When monoclinic MgCdZn<sub>2</sub>Te<sub>2</sub>S<sub>2</sub> [P2] is calculated with LDA, the m<sub>e</sub>* is 0.12 m0.
When CuAgSiSe3 [P21] is calculated with r²SCAN+D4, the mean atomic volume is 22.3 Å³/atom.
We ran HSE06+D3(BJ) on AsSeCl [P21/m] and found that its highest phonon frequency at q = 0 for the cell used in the calculation is 287.5 cm⁻¹.
We ran HSE06 on K2NiF4-type Ca2SiO4 [I4/mmm] and found that its computed bandgap is 6.15 eV.